{"formula": "Ag4Ge2S4TeSe", "sg": "Cm, monoclinic", "xc": "hybrid DFT (HSE06)", "mixing energy relative to Ag2GeS2Se and Ag2GeS2Te in the Cmc21 structure [meV atom⁻¹]": 3.122}